First-principles data

A fluorine dopant on an oxygen site paired with an yttrium dopant on a germanium site (F(O)–Y(Ge)) in α-quartz germanium(IV) oxide [P3121] (charge -2, atom: Y with 4 O at 2.11 to 3.01 Å and 1 F at 2.23 Å, part of the defect) was studied in r2SCAN ΔSCF (remark: such values missed their lab check, which had only other elements), where its ΔEB(Y 3d) relative to Y_Ge (q = -1) equals -0.31 eV, its initial-state Y 3d binding-energy shift with respect to the Y_Ge defect with charge -1 equals -0.12 eV and its Y 3d XPS shift due to final-state effects (referenced to yttrium substituting for germanium in the -1 charge state) equals -0.19 eV.